DFT results

[DD-PBE0] orthorhombic GaInPAs (No. 17), substitutional Sb impurity at the As site (SbAs), 1 in every 8 substituted: calculated maximum bandgap in the neighbourhood of the Fermi energy = 0.736 eV, calculated HOMO-LUMO energy gap ΔEHL = 0.736 eV
[DFT-r2SCAN] trigonal Sn3GeSi8 (No. 156), neutral Si vacancy (VSi) (site 3 of 8), 48-atom supercell (remark: doubtful): total magnetic moment per cell = 0.222 Bohr magnetons, largest local spin magnetic moment μ_spin = 0.071 Bohr magnetons
[DFT-r2SCAN] Y6MoSb2 (P-62m), (10-10) surface, 14.0 Å film: average nearest-neighbor distance = 3.068 Å, geometric slab thickness excluding atomic radii = 12.21 Å, separation of the closest pair of atoms = 2.908 Å
[DFT-HSE06] monoclinic InNaK2I4 (No. 10): heat of formation = -1.3 eV/atom